Calculations on Be3CoS4 [P-43m] with r²SCAN yield a G of 56 GPa and a Young's modulus E of 139 GPa. With r²SCAN+rVV10, we obtain for Ag2HgSnTe3S [Cm] a G of 13 GPa and a Young's modulus E of 34 GPa. With r²SCAN, we obtain for TaReB4 [P-6m2] a G of 224 GPa and a Young's modulus E of 540 GPa. With r²SCAN+rVV10, we obtain for LiMg6Ga2AlTe9 [C222] a G of 11 GPa and a Young's modulus E of 30 GPa. Calculations on K3TaNb2O6(BO3)2 [Cm] with r²SCAN yield a G of 53 GPa and a Young's modulus E of 142 GPa. With r²SCAN+rVV10, we obtain for Sr3As4 [Fdd2] a G of 26 GPa and a Young's modulus E of 65 GPa. Calculations on Sc3In5O12 [R-3] with r²SCAN yield a G of 69 GPa and a Young's modulus E of 183 GPa. With r²SCAN+U, we obtain for KNiO2 [I-42d] a G of 26 GPa and a Young's modulus E of 69 GPa. Calculations on KPtSi2P [I4mm] with GGA-PBEsol yield a G of 44 GPa and a Young's modulus E of 113 GPa. With r²SCAN, we obtain for Ag2BeSiO4 [C2221] a G of 41 GPa and a Young's modulus E of 113 GPa. Calculations on SrTaS3 [Pnma] with GGA-PBEsol yield a G of 40 GPa and a Young's modulus E of 100 GPa. Calculations on BaNb3S6 [P-62m] with r²SCAN yield a G of 34 GPa and a Young's modulus E of 87 GPa. Calculations on CuBe3BS5 [C2221] with r²SCAN yield a G of 70 GPa and a Young's modulus E of 172 GPa. With r²SCAN, we obtain for Fe3Ir2TeS12 [P21/m] a G of 56 GPa and a Young's modulus E of 131 GPa. With r²SCAN+rVV10, we obtain for LiAlSi3As4 [Pmc21] a G of 23 GPa and a Young's modulus E of 59 GPa. With r²SCAN, we obtain for lithium azide (LiN3) [Pa-3] a G of 23 GPa and a Young's modulus E of 57 GPa. Calculations on MgSi2P2Cl2 [R-3m] with r²SCAN+rVV10 yield a G of 21 GPa and a Young's modulus E of 52 GPa. With r²SCAN+rVV10, we obtain for Li3O(NO3) [P63/mmc] a G of 15 GPa and a Young's modulus E of 41 GPa. With r²SCAN, we obtain for Sr6La3Ga2GeV6O27 [P-31m] a G of 98 GPa and a Young's modulus E of 252 GPa. With r²SCAN, we obtain for calcium metavanadate (CaV2O6) [C2/m] a G of 29 GPa and a Young's modulus E of 68 GPa. Calculations on MgAu2Ga [P63/mmc] with r²SCAN yield a G of 41 GPa and a Young's modulus E of 108 GPa. Calculations on CaZn2OS2 [P3m1] with r²SCAN yield a G of 34 GPa and a Young's modulus E of 89 GPa. With r²SCAN, we obtain for Sr2TiTaO6 [Fm-3m] a G of 108 GPa and a Young's modulus E of 273 GPa. Calculations on Ba2AlPaO6 [Fm-3m] with r²SCAN yield a G of 78 GPa and a Young's modulus E of 200 GPa. With r²SCAN, we obtain for Zr3TaN4 [Pm-3m] a G of 157 GPa and a Young's modulus E of 397 GPa. Calculations on Tl4PbTeBr8 [I-4] with r²SCAN+rVV10 yield a G of 7 GPa and a Young's modulus E of 19 GPa. Calculations on InCrO3 [R-3] with r²SCAN yield a G of 85 GPa and a Young's modulus E of 224 GPa. Calculations on Mg4HfSn(CN2)2N4 [P2/m] with GGA-PBEsol yield a G of 40 GPa and a Young's modulus E of 109 GPa. With r²SCAN+U, we obtain for LiPtCrO4 [P4122] a G of 61 GPa and a Young's modulus E of 159 GPa. Calculations on NaCaMgSbTe [P3m1] with r²SCAN yield a G of 22 GPa and a Young's modulus E of 54 GPa. Calculations on CdAlSbTe [Pmn21] with r²SCAN+rVV10 yield a G of 21 GPa and a Young's modulus E of 56 GPa. Calculations on molybdic anhydride (MoO3) [R3c] with r²SCAN+U yield a G of 27 GPa and a Young's modulus E of 64 GPa.